{"formula": "PrCd2", "case": "(10-10) film, about 9 Å thick", "xc": "PBEsol", "density of states N(E) averaged over approximately EF ± 0.2 eV [states/eV per atom]": 2.870, "degree of spin polarisation around EF [%]": 67.20, "maximum atom-resolved spin moment [μB]": 2.425}
{"formula": "La5Se4S", "sg": "I4/mmm", "case": "(100) surface, 6.3 Å film", "xc": "TASK", "remark": "doubtful", "density of states N(E) averaged over approximately EF ± 0.2 eV [states/eV per atom]": 0.363}
{"formula": "FeLaRuSi₂", "sg": "I4̄m2, tetragonal", "xc": "HSE06", "density of states N(E) averaged over approximately EF ± 0.2 eV [states/eV per atom]": 0.324}
{"formula": "MoSe₄Sn", "sg": "Cm, monoclinic", "case": "two-dimensional (2D) nanosheet, 1 layer", "xc": "r²SCAN", "density of states N(E) averaged over approximately EF ± 0.2 eV [states/eV per atom]": 0.342}